First-principles data

We ran DFT-r2SCAN on ZnNi2Mg3La3 (P-62m) and found that its total magnetic moment per atom is 0.00 μ_B/atom.
We ran r²SCAN+rVV10 on YbCsP (P4/nmm) and found that its total magnetic moment per atom is 0.00 μ_B/atom.
We ran r²SCAN+rVV10 on K3AsSe4 (R3c) and found that its total magnetic moment per atom is 0.00 μ_B/atom.
We ran DFT-r2SCAN on Ga3Rh3Ge4 (Im-3m) and found that its total magnetic moment per atom is 0.00 μ_B/atom.
When CdPt6Mg (Fm-3m) is calculated with DFT-PBE, the total magnetic moment per atom is 0.00 μ_B/atom.
We ran r²SCAN+rVV10 on AlZn2CuS4 (Pnma) and found that its total magnetic moment per atom is 0.00 μ_B/atom.
We ran DFT-PBE on OsRe (Pmma) and found that its total magnetic moment per atom is 0.00 μ_B/atom.
We ran DFT-PBE on IrLi (P-6m2) and found that its total magnetic moment per atom is 0.00 μ_B/atom.
We ran DFT-PBEsol on Ge9As (P3m1) and found that its total magnetic moment per atom is 0.00 μ_B/atom.
When BaCI (P2_1/c) is calculated with rev-vdW-DF2, the total magnetic moment per atom is 0.00 μ_B/atom.
We ran r²SCAN+rVV10 on Zn3Tl2S4 (P-4m2) and found that its total magnetic moment per atom is 0.00 μ_B/atom.
We ran DFT-r2SCAN on SnPd2Ca5 (I4/mcm) and found that its total magnetic moment per atom is 0.00 μ_B/atom.